Simulation summary

[HSE06 ΔSCF on r²SCAN+rVV10 geometries] (101) surface of α-cristobalite SiO2 with a single-silanol density of 4.9 nm⁻², surface O atom (bonded to Si, and to Hf of the adsorbate; 0.3 Å below the adsorbate-free surface's top heavy atom) beside the adsorbed product of the step O-Hf(NEt2)3* + NH3 → O-Hf(NH2)(NEt2)2* + HNEt2 (earlier: Hf(NEt2)4 binds at O-H and loses NEt2 as HNEt2), coverage 0.61 per nm² (remark: its lab check passed, but had no case like this; the product may have lower forms): EB(O 1s) (adsorbate-free surface E_vac = 0, calibrated to one experimental line) = 536.35 eV, O 1s chemical shift referenced to the substrate's own O 1s line = -1.60 eV